DFT results

Na3La2YGe3 (Amm2) | r²SCAN | density: 4.71 g/cm³ | cohesive energy: 3.54 eV/atom | states at Fermi level: 0.06 per eV per atom
Sr2Mn3Ti2O10 (Imm2) | r²SCAN | density: 5.07 g/cm³ | energy above competing phases: 80 meV/atom | cohesive energy: 5.81 eV/atom | states at Fermi level: 0.10 per eV per atom
modderite (cobalt arsenide) | r²SCAN | density: 8.41 g/cm³ | energy above competing phases: 17 meV/atom | cohesive energy: 3.99 eV/atom | states at Fermi level: 0.35 per eV per atom; vs measured: density 8.22 g/cm³ (orthorhombic, 298 K)
CsPtTl (Pnma) | r²SCAN | density: 9.80 g/cm³ | cohesive energy: 2.97 eV/atom | states at Fermi level: 0.259 per eV per atom